{"compound": "Be3I4Br2", "space_group": "Pna2_1, orthorhombic", "method": "HSE06+D3", "theoretical minimum direct energy gap [eV]": 5.21, "theoretical density [g/cm3]": 4.22}